Computed values

r²SCAN run on calcium selenite in P21/c, biaxial ε_∥ = -1.5%, (010) plane finished: longest O bond length in the first coordination shell = 1.725 Å, strain perpendicular to the (010) plane = 0.695 %
r²SCAN run on Ni6AlS2 in I4mm finished: D(E) averaged from about 0.2 eV below to about 0.2 eV above E_F = 0.567 states/eV per atom